Q: What does GGA-PBEsol give for the (110) surface of Pd4NiAl5 (P4/mmm) (8.5 Å film)?
A: The surface formation energy is 1.45 J/m2.